formula & space group & case & functional & calculated bandgap energy [eV] \\
\hline
ZnSnN2 & R-3m, No. 166 & on the lattice of ZnGeN2 & PBE0@PBE & 3.3 \\